Calculated properties

Calculations on interstitial He at the (5,3) triple Shockley stacking fault on the (0001) plane of SiC in P63mc (4H polytype, Zhdanov symbol read towards the Si-terminated face, charge state q = 0) with r2SCAN (VASP) yield a Bader charge of He at the lowest-energy site near the middle of the fault of -0.1 e and a shortest He-Si bond length on the energetically lowest site close to the fault's centre of 2.009 Å.